- gaseous Ti(NMe2)3(O2CH), name: tris(dimethylamido)(formato)titanium: binary-encounter-Bethe (BEB) theory on Hartree-Fock orbitals with an ωB97M-V threshold (remark: not checked against measurements) total EI cross section (8 eV) 0.0392 Å², total EI cross section (10 eV) 0.562 Å², total EI cross section (12 eV) 1.44 Å², total EI cross section (15 eV) 3.61 Å², total EI cross section (20 eV) 9.55 Å², total EI cross section (30 eV) 19.3 Å²
- amorphous GeS2, reaction Ge-S + HBr → Ge-Br + H-S of one molecule with one Ge-S bond, at one 2.21 Å bond picked for a low transition state, with the attacked Ge bonded to 4 S, and the leaving S to 2 Ge at an angle of 99° to the bond: rev-vdW-DF2 on r²SCAN+rVV10 geometries (remark: barely checked against measurements; a learned potential made the glass; probably about 0.2 eV too low, to judge by coupled cluster on molecules; the attacked bond doesn't fully break) relative TS energy ΔE_TS (w.r.t. the gas-phase reactant and guest-free glass) -0.09 eV, E_a (from the molecule's lowest state next to the bond) 0.38 eV
- amorphous InGaO_x (In/Ga = 1/5), Ga atom (bonded to 4 O at 1.80 to 1.90 Å), undefected host, quenched structure no. 6: LAK on r²SCAN geometries (remark: such values missed their lab check; a learned potential made the glass; the sign means little, as η is near 1) ⁷¹Ga quadrupole coupling constant (C_Q) -19.2 MHz
- bare θ-TaN(0001), ending in Ta, N atom (in C4H12NSi; bonded to 2 C and Si, and to Ta of the surface) of reacted SiMe3(NMe2) (split into C4H12NSi (on Ta), CH2 (on Ta) and H (on Ta)), θ = 1.12 nm⁻²: r²SCAN+rVV10 (remark: the surface is metastable, as it has a lower form; other products may be lower) d_min(N–C) 1.47 Å, longest N–C bond length 1.48 Å, interatomic distance between bonded N and Si atoms 1.84 Å, d(N–Ta_surf) 2.34 Å, height above the topmost non-hydrogen atom of the adsorbate-free surface 2.4 Å
- bare α-quartz SiO2(0001), closed by siloxane bridges, etch step (*O)SiF3 + Cl2(g) → *OCl + SiClF3(g) (Cl2 breaking the last Si-O back bond; once the site has reacted with 3 HF), 1.44 nm² cell: HSE06-D3(BJ)//r²SCAN+rVV10 (remark: r2SCAN+rVV10 missed its lab check on barriers; a lower path may exist) energy barrier from the adsorbed reactants to the transition state 3.05 eV, ΔE‡ measured from the separated reactants 2.81 eV, activation energy of the reverse reaction starting from the adsorbed products 1.66 eV, overall barrier height (greatest energy of any state above any preceding one, desorption steps included) 3.05 eV
- one Cs atom on free-standing monolayer 1H-WSe2 with a vacancy of one W and three of its Se neighbours (cut from the upper face): HSE06+rVV10 on r²SCAN+rVV10 geometries (remark: the same calculation in r2SCAN+rVV10 missed its lab check; the saddle is unconfirmed) transition-state energy for penetration relative to the free atom 1.04 eV, energy change from an adatom on the pristine sheet to the transition state for crossing the sheet 2.45 eV
- GaF3(01-12) (5-fold-coordinated site), reaction Ga(PEt3)* + 3 F* → Ga vacancy + GaF3(PEt3)(g) at a top Ga atom (originally bonded to 5 F), surface area of 2.01 nm² per cell: r²SCAN+rVV10 (remark: not checked against measurements; a state may be metastable) E_des of the etch product 5.36 eV
- Si0.5Ge0.5(100)-(2×1):Cl (one Cl per dimer atom), etch step (*Ge)SiCl3 + *Ge-Cl → *Ge + *Ge + SiCl4(g) (SiCl4 leaving, with a neighbour's Cl; once the site has reacted with 2 Cl2), at the Si that starts bonded to Cl at 2.07, Cl at 2.07, Cl at 2.08, Cl at 2.68 and Ge at 2.55 Å, whose 2.55 Å bond breaks, 1.22 nm² cell: r²SCAN+rVV10 (remark: includes the strain of a crowded layer; may include the relief of strain in an etched pit; one random arrangement of the alloy) Δμ_⊥ per cell (outward positive, post-step minus pre-step surface, any gas product gone) 0.09 e Å
- anatase TiO2 co-doped with 2 In and 1 W on Ti sites per 16 formula units, relaxed to zero stress, lowest-energy configuration sampled, SG C2: r²SCAN+rVV10 (remark: not checked against measurements) mean bond distance around Ti 1.948 Å, effective coordination number (ECN) of titanium 5.8, mean bond distance around In 2.104 Å, effective coordination number (ECN) of indium 5.9, mean bond distance around W 1.896 Å, effective coordination number (ECN) of tungsten 5.7
- InAl3As4 [P-43m, no. 215], bromine incorporated on the arsenic sublattice, an ordered alloy: r2SCAN Bader charge on Br for defect charge state q = +2 -0.82 e, Bader charge on Br for defect charge state q = 0 -0.89 e
- Si–O bond cleavage in SiF3-OAl(OH)2(H2O) (aluminum silicate cluster model) by OH⁻ in aqueous solution, plus 3 explicit H2O, etchant conc. 1 M, proceeding associatively: ωB97M-V/SMD//B3LYP-D4 (remark: this method missed its lab check; includes the metal's uptake of water; the metal may hold too few waters; forms with a further bridge, which can be much lower, were left out) Gibbs energy change ΔG for forming the prereaction complex from the separated reactants at 25 °C -73.3 kJ mol⁻¹, free energy of the Si–O bond-forming transition state TS1 relative to the isolated reactants at 25 °C -60.4 kJ mol⁻¹, Gibbs free energy of the first intermediate (adduct) relative to the separated reactants at 25 °C -64.9 kJ mol⁻¹, Gibbs free energy of TS2 (2 H transfers) relative to the separated reactants at 25 °C -50.0 kJ mol⁻¹, second-intermediate free energy referenced to the free reactants (adduct, 25 °C) -73.8 kJ mol⁻¹, Gibbs free energy of TS3 (H transfer) relative to the separated reactants at 25 °C -61.5 kJ mol⁻¹
- product complex of the gas-phase reaction Mo(N(CH3)2)4 + Si(NH2)4 → Mo(N(CH3)2)3(NH2) + Si(NH2)3(N(CH3)2), singlet; second reactant: a molecular model of an amino group; surface modeled: silicon nitride: PW6B95-D3(BJ)//ωB97X-D3(BJ) (remark: not checked against measurements; spin-contaminated) H_rel (298 K, separated reactants as zero) -10.9 kJ mol⁻¹
- titanium trialuminide (TiAl3) [I4/mmm, #139], vacancy-assisted osmium migration, Os_Al + V_Al start, lowest-energy pair with Os on the Ti site, rich limits from the elemental phases or spontaneous vacancy formation, competing phases ignored: optB86b-vdW on r²SCAN geometries (remark: the same calculation in r2SCAN missed its lab check; diffusion in real samples may be far faster) Q with thermal equilibrium vacancies (Ti-rich limit) 2.76 eV, Q with thermal equilibrium vacancies (Al-rich limit) 3.30 eV
- bond scission of adsorbed CHCHCHCCH that gives CHCHCH* and CHC* on the Al-terminated (100) surface of NiAl: r²SCAN+rVV10//rev-vdW-DF2 (remark: not checked against measurements) ΔE_rxn (species adsorbed separately) -0.28 eV
- Ga vacancy near the Si3N4/Al0.25Ga0.75N interface, polar faces, Al0.25Ga0.75N side of interface 2, the N-face (000-1) of Al0.25Ga0.75N facing Si3N4, 3.9 Å in, 4 N neighbours: HSE06 (remark: one site in one model; the defect moves or rebonds away from this site) net spin magnetic moment in charge state +3 0.00 μ_B, shortest distance between N atoms on opposite sides of the vacancy, charge state +3 1.26 Å
- iridium (Ir) [Fm-3m, #225], F randomly substituted for Ir, mean over directions with stationary atoms, 2.9 defects for every 100 sites of the host lattice: PBEsol + Kubo-Greenwood (remark: many defects may have changed form on relaxing; not fully relaxed) residual electrical resistivity 14.4 μΩ-cm, residual resistivity per unit defect concentration 5.0 μΩ cm per % of sites